Simulation summary

We ran PET-OMAD-S (machine-learned potential) on neutral interstitial carbon in Re₂AlB₂ (Cmmm) (25-atom supercell, referenced to the pure elements) and found that its E_form is 3.0 eV. When a neutral niobium-on-tantalum antisite defect in TaNbN (P3m1) (27-atom supercell, referenced to the pure elements) is calculated with DFT (PBEsol), the E_form is 0.0 eV. When a neutral tellurium vacancy defect (site 3 of 5) in ordered W₀.₂₅Mo₀.₇₅Se₀.₇₅Te₁.₂₅ (Pm) (24-atom supercell, referenced to the pure elements) is calculated with PET-OMat-S (machine-learned potential) (remark: doubtful: it includes the strain energy of another functional's geometry), the E_form is 1.9 eV. We ran SevenNet-l3i5 (machine-learned potential) on neutral interstitial copper in ordered Tl₂Ge₀.₅Sn₀.₅F₆ (P3̄m1) (36-atom supercell, referenced to the pure elements) and found that its E_form is 1.8 eV. When a neutral sulfur vacancy defect (site 1 of 3) in MoSSe (Cm) (27-atom supercell, referenced to the pure elements) is calculated with PET-OMat-S+D3(BJ) (machine-learned potential), the E_form is 3.4 eV. When a neutral Ge vacancy (next to 1 Ge and 3 Si) in Ge5Si3 (Pmm2) (32-atom cell, Si-rich) is calculated with DFT (PBEsol), the E_form is 3.4 eV. We ran PET-OMAD-S (machine-learned potential) on the neutral carbon self-interstitial in 211 MAX phase Nb₂AlC (-0.75% biaxial epitaxial strain on (0001) (ordered-phase indexing), 32-atom simulation cell, elemental phases as reference) and found that its E_form is 1.0 eV. When a neutral S-on-Bi antisite in Bi2O2S (I4/mmm) (25-atom cell, from the pure elements) is calculated with DFT (PBE) (remark: doubtful: it includes the strain energy of another functional's geometry), the E_form is 2.5 eV.